Computed values

Task: estimate the DD-PBE0 on HSE06 geometries result for C on O's site next to interstitial H in HfZrO4 (Pc) (polar orthorhombic phase, Hf and Zr in alternate (001) planes, charge 0, spin 1/2, on the O site with 2 Hf and 1 Zr at a mean 2.11 Å, about C1 symmetry, nucleus: Zr with 6 O at 2.05 to 2.29 Å and 1 C at 2.30 Å, 2.3 Å from the atom with the most spin) (remark: this charge is never the stable one).
Answer: ⁹¹Zr nuclear quadrupole coupling constant (NQCC) -20.6 MHz and Voronoi spin population of the atom 0.047 electrons

Task: estimate the HSE06 result for a H interstitial defect neighboring the O self-interstitial (H_i–O_i) in m-zirconia (charge 0, spin 1/2, about C1 symmetry, nucleus: Zr with 8 O at 2.06 to 2.36 Å, 4.26 Å from the atom with the most spin) (remark: this charge is never the stable one).
Answer: ⁹¹Zr nuclear quadrupole coupling constant (NQCC) -29.3 MHz, η_Q 0.42, Voronoi spin population of the atom 0.008 electrons, N_s↑ − N_s↓ in the atom's PAW sphere 0.001 electrons, PAW-sphere p spin population of the atom 0.001 electrons and d-projected spin magnetization within the atom's PAW sphere 0.004 electrons